Stillinger-Weber (force field) predicts that Cd2SeS (No. 115) has a mixing enthalpy with respect to F-43m CdS and F-43m CdSe of 5.056 meV atom⁻¹.